## Pd2Si (space group P-62m, no. 189)
RPBE on r2SCAN geometries results
formation energy: -0.66 eV/atom
measured: formation enthalpy -240 kJ/mol, or -0.828 eV/atom (298 K)